compound & case & functional & remark & number of contacts from film Zn to electrode V, normalized by interface area [per nm²] & shortest Zn(film)–V(electrode) distance [Å] & average contact length d_avg from zinc in the film to vanadium in the electrode [Å] \\
\hline
capacitor at V = 0 (film: wurtzite Zn0.67Mg0.33O (0001), both electrodes: VN (111) with V termination) & 8 cation planes thick, ordered alloy with zigzag chains of the rarer cation, rock-salt VN strained to fit the film, single domain, at the interface that the polarization points toward & r2SCAN+rVV10 & not checked against measurements; an electrode reconstructed; an interface reacted; the film reconstructed here & 11.0 & 3.01 & 3.05 \\